Calculated properties

crystal & symmetry & case & theory & result \\
\hline
monoclinic VReSe3Te & No. 6 & -1% biaxial strain in the (001) plane & vdW-DF & density of states within about 0.2 eV of the Fermi level 0.389 states/eV per atom \\
cubic HfPdCuIn & No. 216 & - & HSE06 & density of states within about 0.2 eV of the Fermi level 0.258 states/eV per atom; mean Fermi velocity 6.830 10⁵ m/s \\